First-principles data

| compound | symmetry | case | theory | ionization potential [eV] |
|---|---|---|---|---|
| Mg5S4Te(1 0 0) surface | I-4m2 | 4.1 Å thick film | LDA | 4.57 |